formula	system	functional	remark	binding energy (positive if bound) relative to 2 separate atoms of interstitial F 4.7 Å into the amorphous Si4O5N2 (Fermi level at the VBM of Si) [eV]
V_O–2F complex near the Si4O5N2/Si(001) interface	4.7 Å into the amorphous Si4O5N2 from interface 1	r²SCAN	one site in one model; the defect moves or rebonds away from this site; its rebonding leaves an atom further out short of a bond; its depth differs with its charge; not checked against measurements	5.75